Calculated properties

With GGA-PBEsol, we obtain for RuPd2NiGe2 (P42/nmc) an atomic volume of 14 A^3/atom.
With HSE, we obtain for substitutional Au on the Ag site (Au<sub>Ag</sub>) in AgIn (P6/mmm) (substitution level 1/18) a density of states within about 0.4 eV of the Fermi energy of 0.319 states/eV per atom.
Calculations on SnGeS2 (P21/c) with rev-vdW-DF2 yield an atomic volume of 23 A^3/atom.
With r²SCAN, we obtain for P substituting for S in Pb2SnSTe2 (P-3m1) (1 in 4) a cell parameter a of 4.399 Å, a c of 11.02 Å, a doped-site bond distance d<sub>avg</sub>, averaged over the 6 nearest neighbours of 2.947 Å and a volumetric strain based on volume per atom of -1.159 %.
Calculations on a neutral Ti-on-Ag antisite defect (Ti<sub>Ag</sub>) in Ti<sub>3</sub>Ag<sub>2</sub> (I4/mmm) (supercell size: 25 atoms, chemical potential limit: Ag-rich) with r2SCAN+D3(BJ) yield a formation energy E<sub>f</sub> of 0.9 eV.
With r2SCAN+D3(BJ)-ATM, we obtain for substitutional As on the Se site (As<sub>Se</sub>) (next to 3 Ta) in TaMoS<sub>3</sub>Se (P3m1) (substitution level 1/6) a density of states within about 0.4 eV of the Fermi energy of 0.360 states/eV per atom.
Calculations on substitutional As on the Se site (As<sub>Se</sub>) in BeCu<sub>2</sub>SiSe<sub>4</sub> (I-42m) (12.5% As-doped) with r²SCAN yield a cell parameter a of 5.282 Å, a c of 11.28 Å, a doped-site bond distance d<sub>avg</sub>, averaged over the 4 nearest neighbours of 2.301 Å and a volumetric strain based on volume per atom of -0.218 %.
Calculations on a neutral B monovacancy (V<sub>B</sub>) in nickel monoboride (Cmcm) (supercell size: 24 atoms, chemical potential limit: B-rich) with PET-MAD-S 1.6 (machine-learned potential) yield a formation energy E<sub>f</sub> of 0.0 eV.
Calculations on a neutral Al monovacancy (V<sub>Al</sub>) in ZrRuAl (P31m) (cell size N<sub>atoms</sub> = 27) with r²SCAN yield a mean outward displacement of first-shell atoms from the defect site of 0.007 Å and a max. displacement of host atoms of 0.136 Å.
Calculations on substitutional Y on the La site (Y<sub>La</sub>) in a sheet of LaFI<sub>2</sub> (substitution level 1/9) with r²SCAN yield a computed largest gap near E<sub>F</sub> of 3.103 eV and a computed gap between the highest occupied and lowest unoccupied levels of 3.103 eV.
With HISS, we obtain for the (110) surface of Y5PdIn4 (P4/mmm) (5.0 Å film) a WF of 3.3 eV.
Calculations on substitutional N on the S site (N<sub>S</sub>) (next to 3 Mo) in WMoS<sub>2</sub>Te<sub>2</sub> (R3m) (substitution level 1/8) with PET-OMat-S (machine-learned potential) (remark: doubtful: it includes the strain energy of another functional's geometry) yield a substitutional energy of 1.7 eV.
Calculations on Pb<sub>8</sub>Sn<sub>2</sub>Se<sub>6</sub>Te<sub>3</sub>S (Pm) with HSE yield a computed band gap E<sub>g</sub> of 0.4 eV.
Calculations on substitutional As on the Te site (As<sub>Te</sub>) (next to 3 Ba, 2 Ca and 1 Sr) in Ba<sub>2</sub>SrCaTe<sub>4</sub> (P2/m) (6.25% As-doped) with optPBE-vdW yield a net spin magnetic moment per cell of 0.997 μ_B and a largest local magnetic moment (spin contribution) of 0.282 μ_B.
With r2SCAN+D4, we obtain for the neutral Cl self-interstitial (Cl<sub>i</sub>) in RbCdInCl<sub>6</sub> (P312) (cell size N<sub>atoms</sub> = 27) a net spin magnetic moment per cell of 1 μ_B and a largest local magnetic moment (spin contribution) of 0.620 μ_B.
With HISS, we obtain for substitutional Br on the B site (Br<sub>B</sub>) in dichromium boride (I4/mcm) (substitution level 1/8) a density of states within about 0.4 eV of the Fermi energy of 0.375 states/eV per atom.
Calculations on substitutional Bi on the S site (Bi<sub>S</sub>) in PtRh<sub>2</sub>S<sub>4</sub> (I4<sub>1</sub>/amd) (substitution level 1/16) with r2SCAN+SOC yield a density of states within about 0.4 eV of the Fermi energy of 0.481 states/eV per atom.
With PBEsol+DMFT, we obtain for BaSrNiBiO<sub>6</sub> (I-4m2) a highest long-lived on-site d-electron moment in the paramagnetic (PM) phase of 0.232 μ_B, a max. instantaneous d moment of 1.260 μ_B and a mass enhancement m*/m of 1.429.
Calculations on HgZn<sub>2</sub>S<sub>3</sub>(010) (Fdd2) (11.7 Å slab) with MACE-MPA-0+D3(BJ) (machine-learned potential) yield a surface energy γ of 0.5 J/m².
Calculations on the (110) surface of Nb2Au3 (I4/mmm) (4.1 Å film) with HSE yield a density of states within about 0.2 eV of the Fermi energy of 0.722 states/eV per atom.
Calculations on Sr<sub>2</sub>Ag<sub>2</sub>Ga(010) (C2/c) (12.1 Å slab) with r²SCAN yield a surface energy γ of 0.7 J/m².
With HSE, we obtain for substitutional Ta on the Zr site (Ta<sub>Zr</sub>) in Zr<sub>2</sub>TiSn (P4/mmm) (substitution level 1/16) (remark: doubtful: it includes the strain energy of another functional's geometry) a substitutional energy of 0.6 eV.
Calculations on a substitutional Hf impurity (Hf<sub>Ni</sub>) in nickel (substitution level 1/27) with r²SCAN yield a density of states within about 0.4 eV of the Fermi energy of 1.139 states/eV per atom, a DOS spin polarization near E<sub>F</sub> of -71.52 % and a largest local magnetic moment (spin contribution) of 0.849 μ_B.
With HSE, we obtain for Sr<sub>3</sub>Al<sub>2</sub>Ge<sub>4</sub> (C2/m) a computed band gap E<sub>g</sub> of 0.0 eV.